DFT results

| crystal | case | functional | remark | reaction energy for uptake of the ligand [eV] |
|---|---|---|---|---|
| α-AlF3(01-12) with a single AlF3 ad-unit | reaction Al(NH2)* + F* + NH3(g) → Al(NH2)2* + HF(g) at the added Al atom (originally bonded to 5 F), lateral cell area of 1.92 nm² | rev-vdW-DF2//r2SCAN+rVV10 | not checked against measurements | 0.38 |
| surface-fluorinated monoclinic ZrO2(-111) (F coverage: 18.0 atoms/nm²) | reaction Zr(HCOO)2* + F* + HCOOH(g) → Zr(HCOO)3* + HF(g) at a top Zr atom (originally bonded to 6 F; already out on the surface, 6.4 Å from its lattice site), for a reconstructed variant of the surface, lateral cell area 1.33 nm² | r2SCAN+rVV10 | not checked against measurements; includes a rearrangement of the surface; the surface has many rebuilt forms, and lower ones may exist; the surface is metastable, as it has a lower form | 0.03 |